evGW@r2SCAN predicts that SnCd4Te5 in R3m, no. 160 has a calculated Eg (direct) of 1.666 eV.
vdW-DF-cx gives Cd6S2SeTe3 in P3m1 (-0.8% biaxial strain in the (10-10) plane) (remark: doubtful: the gap is so narrow that the bands may be crossed or inverted) a calculated Eg (direct) of 0.056 eV.
GGA-PBEsol predicts that AgCNO in Pnnm has a calculated Eg (direct) of 2.143 eV.
DSH predicts that AlGa3S4Br4 in Cm (on the lattice of AlGa3S4I4) has a calculated Eg (direct) of 4.964 eV.
evGW@r2SCAN predicts that Rb2PtC6N6 in P-31m has a calculated Eg (direct) of 10.37 eV.
LDA predicts that C12H8O2S in C2/c, no. 15 (at 1.5 GPa) has a calculated Eg (direct) of 2.724 eV.
r2SCAN+D4 predicts that C34H24S2 in C2/c, no. 15 has a calculated Eg (direct) of 0.957 eV.
As measured, Cu2ZnSiTe4 (I-42m) has a band gap of 1.47 eV (tetragonal). HSE predicts that stannite Cu2ZnSiTe4 in I-42m has a calculated Eg (direct) of 1.111 eV.
r²SCAN predicts that Sc3In2N5 in Immm, no. 71 (+1.5% biaxial strain in the (100) plane) has a calculated Eg (direct) of 1.337 eV.
GW (G₀W₀@HSE06) predicts that Mo3S4Se2 in Cm, no. 8 (at 4 GPa) has a calculated Eg (direct) of 1.574 eV.
DD-RSH-CAM predicts that Ga4AlAsN6 in R3, no. 146 has a calculated Eg (direct) of 2.671 eV.
HSE06+D3 predicts that HfTiSnS6 in R-3 (+2.25% uniaxial strain along [11-20]) has a calculated Eg (direct) of 1.518 eV, an energy relative to the unstrained structure of 3.726 meV per atom and a uniaxial stress (+ tensile, − compressive) of 2.483 GPa.
HSE06+D3 predicts that C6H2Ga2Cl2O4 in P-1, no. 2 (+1.6% uniaxial strain along [100]) has a calculated Eg (direct) of 2.326 eV, an energy relative to the unstrained structure of -0.009 meV per atom and a uniaxial stress (+ tensile, − compressive) of -0.033 GPa.
HSE predicts that HgCd2S2Se in R3m, no. 160 has a calculated Eg (direct) of 0.952 eV.
HSE06+D3 gives C6F2N4S2 in P21/c (at 6 GPa) a calculated Eg (direct) of 2.046 eV.
evGW@r2SCAN gives MgC2 in P42/mnm, no. 136 (+1.5% biaxial strain in the (110) plane, other dimensions held) a calculated Eg (direct) of 5.727 eV.
Measurements on CdSiAs2 (I-42d) at ambient pressure find a band gap of 1.6 eV. PBEsol0 gives chalcopyrite CdSiAs2 (at 2 GPa) a calculated Eg (direct) of 2.204 eV.
r2SCAN0 predicts that MgAgScSe3 in Cm, no. 8 (on the lattice of MgAgGaSe3) has a calculated Eg (direct) of 3.678 eV.
HSE gives RbTlLi2Cd2Te4 in C222 a calculated Eg (direct) of 2.299 eV.
LDA gives Ga3Se2S in P3m1, no. 156 a calculated Eg (direct) of 0.846 eV.
DSH+SOC predicts that hanawaltite (Hg7O3Cl2) (+2% biaxial strain in the (001) plane, other dimensions held) has a calculated Eg (direct) of 2.170 eV.
mTASK gives Al2Ge2O7 in C2/m (at 9 GPa) a calculated Eg (direct) of 6.442 eV.
GGA-PBEsol predicts that Pb3Mg2Se5 in R-3m, no. 166 (on the lattice of Pb3Cd2Se5) has a calculated Eg (direct) of 0.447 eV.
HSE06+D3 gives C10H10Fe in P21/c, no. 14 (at 2 GPa) a calculated Eg (direct) of 4.876 eV.
r2SCAN+rVV10 predicts that CsCoS2 in R3m, no. 160 has a calculated Eg (direct) of 1.405 eV.
HSE gives MnCoF6 in R-3, no. 148 a calculated Eg (direct) of 2.341 eV and a max. atomic spin moment ms of 2.751 μB.
r²SCAN predicts that Cs2NiIClBr2 in Pm, no. 6 (on the lattice of Cs2PtIClBr2) has a calculated Eg (direct) of 0.921 eV.
mBEEF predicts that PbSrPBr in R3m, no. 160 has a calculated Eg (direct) of 1.850 eV.
CAM-B3LYP predicts that TeAsI in P21/m, no. 11 (+2.4% biaxial strain in the (100) plane, other dimensions held) has a calculated Eg (direct) of 3.538 eV.
DD-RSH-CAM predicts that Cu3AgNb4O12 in P1, no. 1 (at 7.5 GPa) has a calculated Eg (direct) of 2.548 eV.
MS2 gives a sheet of InSbGeTe4 a calculated Eg (direct) of 0.836 eV.
HSE gives Hf4Ni4TlInSb2 in I-4, no. 82 a calculated Eg (direct) of 0.416 eV.